crystal & functional & breaking C-N bond distance at the TS [angstrom] & magnitude of the imaginary frequency at the transition state in the rigid-slab approximation [cm-1] & q_ads(TS), net Bader charge [e] & zero-point vibrational energy correction to the forward reaction barrier [eV] \\
\hline
the reaction CH3NH2* → CH3* + NH2* on Si-terminated IrSi(011) (axes b < a < c) & rev-vdW-DF2 & 2.30 & 478 & -0.40 & -0.17 \\
elementary step CH₂CHCHN(CH₂)CH₂* + * → CH₂NCH₂* + CH₂CHCH* on Si-terminated NiSi₂(111) & rev-vdW-DF2 & 2.02 & 486 & -1.89 & -0.15 \\